DFT results

1. Dy2Au2In (P4/mbm): r²SCAN N(EF) 0.62 per eV per atom
2. Sc2CrSi2 (C2/m): r²SCAN N(EF) 0.49 per eV per atom
3. Zr10In3Bi3 (P-62m): r²SCAN N(EF) 0.54 per eV per atom
4. Zr4RhPt (I422): r²SCAN N(EF) 1.26 per eV per atom